{"formula": "CCHCHCHCH(C)O/Ru(10-11)", "xc": "rev-vdW-DF2", "minimum adsorbate–surface C–Ru distance [Å]": 2.04, "minimum adsorbate–surface O–Ru distance [Å]": 2.00, "longest carbon-carbon bond length in the adsorbate [Å]": 1.56, "intra-adsorbate C–O bond length [Å]": 1.42}
{"formula": "aqueous scission of the silicon–nitrogen bond in Si(CH3)2(NH2)-NHSiH3 (a molecular model for SiCN) by HF in the presence of H3O⁺", "case": "explicit solvation by 3 extra waters, 1 molar etchant in preassociated form, associative channel", "xc": "ωB97M-V/C-PCM//B3LYP-D4", "remark": "this method missed its lab check; in ωB97M-V/SMD it lies below a neighboring minimum, so is no barrier from that side", "free energy of the hydrogen-transfer transition state TS2 with respect to the isolated reactants at 25 °C [kJ/mol]": -50.1}
{"formula": "zinc-blende BP", "sg": "F-43m", "case": "S substituting for P, N_defect = 1e20 cm^-3, charge state +1, free-carrier scattering omitted", "xc": "HSE06 (partly with r2SCAN force constants) + T-matrix and Boltzmann transport", "remark": "the same calculation in r2SCAN missed its lab check on dopants that give free carriers", "mean phonon relaxation rate due to defect scattering at 1.5 THz [ns⁻¹]": 0.0015, "mean phonon relaxation rate due to defect scattering at 2 THz [ns⁻¹]": 0.0048, "mean phonon relaxation rate due to defect scattering at 3 THz [ns⁻¹]": 0.024, "mean phonon relaxation rate due to defect scattering at 4 THz [ns⁻¹]": 0.078, "mean phonon relaxation rate due to defect scattering at 6 THz [ns⁻¹]": 0.49, "mean phonon relaxation rate due to defect scattering at 8 THz [ns⁻¹]": 2.8}
{"formula": "bare TiN(100)", "case": "3-hexyne adsorbed, 1.16 nm² cell", "xc": "r2SCAN+rVV10", "remark": "not checked against measurements", "energy change on adsorption of the intact molecule (negative if bound) [eV]": -1.14}
{"formula": "perovskite compound BaZrO3", "case": "monodomain P-1 phase under (111) epitaxial strain of 0%, referred to pseudocubic axes a ≤ b ≤ c, fixed-strain response at 0 K", "xc": "DFT-PBEsol", "remark": "not checked against measurements; its symmetry isn't settled", "out-of-plane dielectric constant between fields of ±1 MV/cm": 54.7, "P_ind normal to the film (E = 1 MV/cm) [μC/cm²]": 4.76, "energy-storage density W at 1 MV/cm normal to the film [J/cm³]": 2.40}
{"formula": "amorphous SiO2 surface with an OH density of 4.1 nm⁻²", "case": "N,N-dimethylaniline adsorbed, lateral cell area 1.45 nm², under 10 Pa of gas", "xc": "transition-state theory on HSE06-D3(BJ)//r2SCAN+rVV10", "remark": "not checked against measurements; one patch of a glass that a learned potential made; the slab has a lower form", "log10 of the equilibrium fractional coverage by the intact molecule at 250 °C, ignoring reactions": -2.9}
{"formula": "β-Si3N4(0001) with surface group densities of 6.0 nm⁻² for NH2 and 6.0 nm⁻² for NH", "case": "etch step (*N)ZrF3 + H2O(g) → *NH + ZrF3(OH)(g) (H2O breaking the last Zr-N back bond; once the site has reacted with 2 HF; Zr in place of the reacting Si atom; the site also has a dative bond to *NH2), 1.50 nm² surface cell", "xc": "r2SCAN+rVV10", "computed electronic band gap of the thin slab prior to the step, with surface states included [eV]": 3.89, "computed HOMO–LUMO gap of the thin slab after the step (including surface states, any gaseous product removed) [eV]": 3.72}
{"formula": "monoclinic HfO2", "case": "Br substituting for O, charge +3, on the O site with 3 Hf at 2.04 to 2.14 Å, atom: O with 1 Br at 2.00 Å and 3 Hf at 2.16 to 2.31 Å, 2.0 Å from the defect", "xc": "DFT-r2SCAN", "net Bader charge on O in the ground state [e]": -1.10, "Bader charge difference Δq of O (defective minus pristine crystal) [e]": 0.19}